* LiMnAs in P4/nmm: HSE06 fit to orders, Monte Carlo (remark: classical, and 448 K with the quantum factor) antiferromagnetic ordering temperature T_N by HSE06 total-energy mapping 320 K; vs measured: Néel temperature = 374 K